DFT results

crystal & functional & interfacial separation [Å] \\
\hline
Ti(0001) in contact with Sc$_2$Si$_2$O$_7$(110) (thortveitite structure) & r2SCAN+rVV10 & 1.67 \\
CuZn(110) on Al2O3(01−12) (corundum structure) & r2SCAN+rVV10 & 2.16 \\